We ran transition-state theory on ωB97M-V//r²SCAN+rVV10 on the reaction O-[C3H9Si]* + Si(OH)(OtBu)3 → O-Si(OtBu)3* + [C3H9Si]OH (Si(OH)(OtBu)3 = tris(tert-butoxy)(hydroxy)silane) at a full inhibitor layer of (dimethylamino)trimethylsilane (bound by SiMe3(NMe2) + H* → SiC3H9* + C2H7N; 2.8 per nm²), less one molecule per cell, on amorphous SiO2 with 4.1 OH per nm² (1.45 nm² cell, gas at 10 Pa) (remark: not checked against measurements; a higher saddle may lie on the way; one patch of a glass that a learned potential made; the slab has a lower form; with estimated vibrations) and found that its lg(r_net / s⁻¹) per site, competing pathways excluded, T = 150 °C is -30.1, its lg(r_net / s⁻¹) per site, competing pathways excluded, T = 250 °C is -25.1 and its lg(r_net / s⁻¹) per site, competing pathways excluded, T = 350 °C is -21.7.
We ran transition-state theory on optB88-vdW//r²SCAN+rVV10 on the reaction [C4H9S]* + HfI4 → I* + [C4H9S]HfI3 at a full inhibitor layer of butanethiol (bound by BuSH → C4H9S* + ½ H2; 6.1 per nm²), less one molecule per cell, on clean W(110) (at a gas pressure of 10 Pa, in a 1.48 nm² simulation cell) (remark: not checked against measurements; from a constrained structure, not a true saddle; the reference layer relaxed to a lower form; the top may be a constrained point on the way into the layer; with estimated vibrations) and found that its lg(r_net / s⁻¹) per site, competing pathways excluded, T = 150 °C is -23.9, its lg(r_net / s⁻¹) per site, competing pathways excluded, T = 250 °C is -19.6 and its lg(r_net / s⁻¹) per site, competing pathways excluded, T = 350 °C is -16.7.
We ran transition-state theory on rev-vdW-DF2//r²SCAN+rVV10 on the reaction N-H* + Hf(NMe2)4 → N-Hf(NMe2)3* + HNMe2 (Hf(NMe2)4 = tetrakis(dimethylamido)hafnium) at a full inhibitor layer of (dimethylamino)trimethylsilane (bound by SiMe3(NMe2) + H* → SiC3H9* + C2H7N; 2.5 per nm²), less one molecule per cell, on a-Si2N2O (NH2: 1.7 nm⁻², OH: 3.4 nm⁻², NH: 3.4 nm⁻²) (at a gas pressure of 10 Pa, in a 1.18 nm² simulation cell) (remark: not checked against measurements; its edge-sharing tetrahedra may be unusually reactive; one patch of a glass that a learned potential made; the slab has a lower form; with estimated vibrations) and found that its lg(r_net / s⁻¹) per site, competing pathways excluded, T = 150 °C is -20.2, its lg(r_net / s⁻¹) per site, competing pathways excluded, T = 250 °C is -18.1 and its lg(r_net / s⁻¹) per site, competing pathways excluded, T = 350 °C is -16.6.
We ran transition-state theory on rev-vdW-DF2//r²SCAN+rVV10 on the reaction O-H* + HfCp(NMe2)3 → O-Hf(C5H5)(NMe2)2* + HNMe2 (HfCp(NMe2)3 = (cyclopentadienyl)tris(dimethylamido)hafnium) on silicon (100)-(2×1) surface in which every dimer carries one OH group and one hydrogen atom (OH always on the same side of the row) (at a gas pressure of 10 Pa, in a 1.18 nm² simulation cell) (remark: this method missed its lab check on sticking probabilities) and found that its lg(r_net / s⁻¹) per site, competing pathways excluded, T = 150 °C is 4.1, its lg(r_net / s⁻¹) per site, competing pathways excluded, T = 250 °C is 4.1, its lg(r_net / s⁻¹) per site, competing pathways excluded, T = 350 °C is 3.7 and its lg(r_net / s⁻¹) per site, competing pathways excluded, T = 450 °C is 3.0.
When the reaction O-H* + ZrCp(NMe2)3 → O-Zr(C5H5)(NMe2)2* + HNMe2 (ZrCp(NMe2)3 = (cyclopentadienyl)tris(dimethylamido)zirconium) at a full inhibitor layer of aniline (bound by aniline + OH* → C6H6N* + H2O; 4.2 per nm²) on amorphous HfO2 with 6.7 OH/nm² (at a gas pressure of 10 Pa, in a 1.19 nm² simulation cell) is calculated with transition-state theory on HSE06-D3(BJ)//r²SCAN+rVV10 (remark: not checked against measurements; a surface atom is drawn up, over an unknown barrier; from a constrained structure, not a true saddle; one patch of a glass that a learned potential made; with estimated vibrations), the lg(r_net / s⁻¹) per site, competing pathways excluded, T = 150 °C is -24.7, the lg(r_net / s⁻¹) per site, competing pathways excluded, T = 250 °C is -21.0 and the lg(r_net / s⁻¹) per site, competing pathways excluded, T = 350 °C is -18.5.
We ran transition-state theory on rev-vdW-DF2//r²SCAN+rVV10 on the reaction O-[C6H11]* + Hf(NMe2)4 → O-Hf(NMe2)3* + [C6H11]NMe2 (Hf(NMe2)4 = tetrakis(dimethylamido)hafnium) at a full inhibitor layer of 3-hexyne (bound by hexyne + H* → C6H11*; 2.7 per nm²) on Mo native oxide, modeled as a-MoO3 with 4.1 OH/nm² (at a gas pressure of 10 Pa, in a 1.46 nm² simulation cell) (remark: not checked against measurements; a higher saddle may lie on the way; a structure isn't fully relaxed; from a constrained structure, not a true saddle; its electronic state is in doubt; one patch of a glass that a learned potential made; other bonds change too; the true top may be higher; with estimated vibrations) and found that its lg(r_net / s⁻¹) per site, competing pathways excluded, T = 150 °C is 4.1 and its lg(r_net / s⁻¹) per site, competing pathways excluded, T = 250 °C is 4.1.
When the reaction Hf(MeCp)2Me(OMe) → Hf(MeCp)2(OMe)* + Me* (with one of the surface's OH pulled off it and onto the Hf in the product's settled form, so that the unit has no bond to the surface; Hf(MeCp)2Me(OMe) = methoxo(methyl)bis(methylcyclopentadienyl)hafnium) on amorphous InGaZnO4 with 6.9 OH/nm² (at a gas pressure of 10 Pa, in a 1.16 nm² simulation cell) is calculated with transition-state theory on HSE06-D3(BJ)//r²SCAN+rVV10 (remark: r2SCAN+rVV10 missed its lab check on sticking probabilities; a product has no bond to the surface, and might desorb; one patch of a glass that a learned potential made; the product can fall back, so it assumes a further step that takes 1 s; the slab has a lower form; with estimated vibrations), the lg(r_net / s⁻¹) per site, competing pathways excluded, T = 150 °C is 4.1, the lg(r_net / s⁻¹) per site, competing pathways excluded, T = 250 °C is 3.2, the lg(r_net / s⁻¹) per site, competing pathways excluded, T = 350 °C is 1.3 and the lg(r_net / s⁻¹) per site, competing pathways excluded, T = 450 °C is -1.3.
When the reaction Ru(C5H5)* + H2 → RuH* + CpH on amorphous WO3 with 4.1 OH per nm² (a model of tungsten's native oxide), carrying the product of O-H* + RuCp2 → O-Ru(C5H5)* + CpH (1.46 nm² cell, gas at 10 Pa) is calculated with transition-state theory on r²SCAN+rVV10 (remark: not checked against measurements; one patch of a glass that a learned potential made; the precursor's own reaction is doubtful; the product can fall back, so it assumes a further step that takes 1 s; with estimated vibrations), the lg(r_net / s⁻¹) per site, competing pathways excluded, T = 150 °C is -13.0, the lg(r_net / s⁻¹) per site, competing pathways excluded, T = 250 °C is -12.7, the lg(r_net / s⁻¹) per site, competing pathways excluded, T = 350 °C is -12.5 and the lg(r_net / s⁻¹) per site, competing pathways excluded, T = 450 °C is -12.4.
When the reaction Ru(tmm)(CO)3 → Ru(tmm)(CO)2* + CO* (Ru(tmm)(CO)3 = tricarbonyl(trimethylenemethane)ruthenium) at a full inhibitor layer of butanoic acid (bound by nPrCOOH → C4H7O2* + ½ H2; 5.6 per nm²) on clean TiN(100) (at a gas pressure of 10 Pa, in a 1.78 nm² simulation cell) is calculated with transition-state theory on r²SCAN+rVV10 (remark: not checked against measurements; from a constrained structure, not a true saddle; its electronic state is in doubt; the final products' energy is unknown; with estimated vibrations), the lg(r_net / s⁻¹) per site, competing pathways excluded, T = 150 °C is -52.8, the lg(r_net / s⁻¹) per site, competing pathways excluded, T = 250 °C is -43.2 and the lg(r_net / s⁻¹) per site, competing pathways excluded, T = 350 °C is -36.6.
We ran transition-state theory on optB88-vdW//r²SCAN+rVV10 on the reaction C4H9S* → C4H9* + S* at a full inhibitor layer of butanethiol (bound by BuSH → C4H9S* + H*; 4.4 per nm²) on clean NiSi(010) facet (space group No. 62 in the Pnma setting, shortest lattice vector b) (cell footprint 1.13 nm²) (remark: r2SCAN+rVV10 missed its lab check on layers' densities and losses; a lower path may exist; the loss may only thin the layer; the product can fall back, so it assumes a further step that takes 1 s; the products may lie far above their lowest places; the slab has a lower form; with estimated vibrations) and found that its lg(r_net / s⁻¹) per site, competing pathways excluded, T = 150 °C is 0.6, its lg(r_net / s⁻¹) per site, competing pathways excluded, T = 250 °C is 0.5, its lg(r_net / s⁻¹) per site, competing pathways excluded, T = 350 °C is 0.5 and its lg(r_net / s⁻¹) per site, competing pathways excluded, T = 450 °C is 0.4.
When the reaction Ru(tmm)(CO)3 → Ru(tmm)(CO)2* + CO* (Ru(tmm)(CO)3 = tricarbonyl(trimethylenemethane)ruthenium) at a full inhibitor layer of 1,3-diisopropylimidazol-2-ylidene (bound by IiPr → IiPr*; 1.3 per nm²), less one molecule per cell, on bare Cu(111) (1.48 nm² cell, gas at 10 Pa) is calculated with transition-state theory on rev-vdW-DF2//r²SCAN+rVV10 (remark: not checked against measurements; the product can fall back, so it assumes a further step that takes 1 s; with estimated vibrations), the lg(r_net / s⁻¹) per site, competing pathways excluded, T = 150 °C is 0.7, the lg(r_net / s⁻¹) per site, competing pathways excluded, T = 250 °C is -1.8 and the lg(r_net / s⁻¹) per site, competing pathways excluded, T = 350 °C is -3.6.
When the reaction N-H* + MoO2Cl2 → N-MoO2Cl* + HCl on θ-TaN(0001) terminated by a full layer of NH at the next N sites (at a gas pressure of 10 Pa, in a 0.89 nm² simulation cell) is calculated with transition-state theory on r²SCAN+rVV10 (remark: this method missed its lab check on sticking probabilities; a structure isn't fully relaxed; crowded by its periodic images; its electronic state is in doubt; the adsorbed molecule is an ion; with estimated vibrations), the lg(r_net / s⁻¹) per site, competing pathways excluded, T = 150 °C is -2.1, the lg(r_net / s⁻¹) per site, competing pathways excluded, T = 250 °C is -1.8, the lg(r_net / s⁻¹) per site, competing pathways excluded, T = 350 °C is -1.5 and the lg(r_net / s⁻¹) per site, competing pathways excluded, T = 450 °C is -1.4.
We ran transition-state theory on HSE06-D3(BJ)//r²SCAN+rVV10 on the reaction C2H5O* + H2O → EtOH + OH* at a full inhibitor layer of ethanol (bound by EtOH + OH* → C2H5O* + H2O; 5.7 per nm²) on native oxide of Co metal (wurtzite CoO(0001) model, 5.7 bridging OH groups per nm²) (at a gas pressure of 10 Pa, in a 1.40 nm² simulation cell) (remark: r2SCAN+rVV10 missed its lab check on layers' densities and losses; includes a rearrangement of the surface; the loss may only thin the layer; the reference surface relaxed to a lower form) and found that its lg(r_net / s⁻¹) per site, competing pathways excluded, T = 150 °C is 1.9, its lg(r_net / s⁻¹) per site, competing pathways excluded, T = 250 °C is 1.6, its lg(r_net / s⁻¹) per site, competing pathways excluded, T = 350 °C is 1.5 and its lg(r_net / s⁻¹) per site, competing pathways excluded, T = 450 °C is 1.3.
We ran transition-state theory on rev-vdW-DF2//r²SCAN+rVV10 on the reaction [C5H14NSi]* + HfCp2Me2 → Me* + [C5H14NSi]Hf(C5H5)2Me* (HfCp2Me2 = bis(cyclopentadienyl)dimethylhafnium) at a full inhibitor layer of (dimethylamino)trimethylsilane (bound by SiMe3(NMe2) → SiC5H14N* + ½ H2; 1.9 per nm²), less one molecule per cell, on bare Ru(0001) (1.57 nm² cell, gas at 10 Pa) (remark: not checked against measurements; from a constrained structure, not a true saddle; with estimated vibrations) and found that its lg(r_net / s⁻¹) per site, competing pathways excluded, T = 150 °C is -16.8, its lg(r_net / s⁻¹) per site, competing pathways excluded, T = 250 °C is -13.9 and its lg(r_net / s⁻¹) per site, competing pathways excluded, T = 350 °C is -12.6.
When the reaction [C6H5N]H* + Al(iBu)3 → [C6H5N]Al(iBu)2* + isobutane (Al(iBu)3 = triisobutylaluminium) at a full inhibitor layer of aniline (bound by aniline → C6H6N* + ½ H2; 2.6 per nm²) on clean Mo(110) (at a gas pressure of 10 Pa, in a 1.54 nm² simulation cell) is calculated with transition-state theory on optB88-vdW//r²SCAN+rVV10 (remark: not checked against measurements; with estimated vibrations), the lg(r_net / s⁻¹) per site, competing pathways excluded, T = 150 °C is -1.3, the lg(r_net / s⁻¹) per site, competing pathways excluded, T = 250 °C is -1.7 and the lg(r_net / s⁻¹) per site, competing pathways excluded, T = 350 °C is -2.0.
We ran transition-state theory on rev-vdW-DF2//r²SCAN+rVV10 on the reaction Ru(EtCp)(NC4H4) → C11H12NRu* + H* (by C-H scission; Ru(EtCp)(NC4H4) = (ethylcyclopentadienyl)(pyrrolyl)ruthenium) on clean Pt(111) (at a gas pressure of 10 Pa, in a 1.07 nm² simulation cell) (remark: this method missed its lab check on sticking probabilities; a lower, reacted state exists; its electronic state is in doubt) and found that its lg(r_net / s⁻¹) per site, competing pathways excluded, T = 150 °C is 4.2, its lg(r_net / s⁻¹) per site, competing pathways excluded, T = 250 °C is 4.2, its lg(r_net / s⁻¹) per site, competing pathways excluded, T = 350 °C is 4.1 and its lg(r_net / s⁻¹) per site, competing pathways excluded, T = 450 °C is 4.1.